HSE06-D3(BJ)//r²SCAN+rVV10 run on α-quartz SiO2(10-10) with 7.6 vicinal silanols per nm², etch step (*O)3Si(OH) + HCl(g) → (*O)3SiCl + H2O(g) (HCl replacing OH), 1.31 nm² cell finished: calculated HOMO–LUMO gap of the thin slab before the step, including surface states = 7.54 eV, E_HOMO − E_vac of the slab before reaction = -9.41 eV, position of the slab's lowest empty level prior to reaction, with the vacuum level set to zero = -1.87 eV, calculated Eg of the thin slab at the TS, surface states included = 7.00 eV, calculated electronic gap of the thin product slab (surface states included, no gas-phase products present) = 7.24 eV, highest occupied eigenvalue of the reacted slab, referenced to the vacuum level, with no gas-phase products present = -9.12 eV